| Formula | Symmetry | Functional | Result |
|---|---|---|---|
| R8 Ge | - | RPBE | D(E) averaged from about 0.4 eV below to about 0.4 eV above E_F 0.135 states/eV per atom |
| PtSeTe | P3m1 | rev-vdW-DF2 | ΔH_f -0.4 eV per atom |